formula  space group  system  functional  result
rhombohedral LiNaNb2O6  R3  neutral antisite niobium on the sodium sublattice, 40-atom cell, from the pure elements  SevenNet-l3i5 (machine-learned potential)  E_f 1.8 eV
monoclinic AlGaIn4Sb6  Pm  neutral indium monovacancy (site 4 of 4), 24-atom cell  r2SCAN meta-GGA  avg. 1NN radial relaxation around the defect (+ outward, − inward) -0.245 Å; maximum host-atom displacement 0.343 Å
VSn2S3Se3  Cm  sheet, 2 layers  PBE+D3(BJ)  magnetic moment per atom 0.1 μB/atom
Al2MnO4 spinel  Fd-3m  iron dopant on a manganese site, 1 in 8  DFT (PBE)  total spin moment m_s of the cell 1 μB; largest local spin magnetic moment μ_spin 3.866 μB